Compound  Theory  Remark  Energy change on dissociation at 0 K [eV]
gas-phase dissociation Ti(OtBu)2⁺ → Ti(OtBu) + OtBu⁺ (rearranged)  ωB97M-V//ωB97X-D3(BJ)  not checked against measurements; a ground state's spin is unsure  4.69